Simulation summary

Formula & Symmetry & Theory & Resistivity times mean free path along worst axis [×10⁻¹⁶ Ω m²] \\
\hline
AlCuPdZr & P6$_{3}$mc & r2SCAN & 23.0 \\
Ba$_{3}$InPt & C2/m & r2SCAN & 58.2 \\